Simulation summary

1. ruthenium impurity at the CSL Σ5 (310)[001] symmetric tilt boundary in fcc rhodium, solute on the Rh site 0.6 Å away from the interface plane, boundary area of 0.91 nm² per solute atom: r2SCAN (remark: this method missed its lab check) E<sub>seg</sub> vs. substitutional solute in bulk Rh (E<sub>seg</sub> < 0: segregation favored) 0.05 eV